Si4SnGe3 in Pm-3m was studied in PET-OMAD-S (machine-learned potential) (remark: doubtful: the cell and its end members may not have kept one structure), where its mixing enthalpy with respect to Fm3̄m SiSn and Fm3̄m SiGe equals 45.54 meV/atom.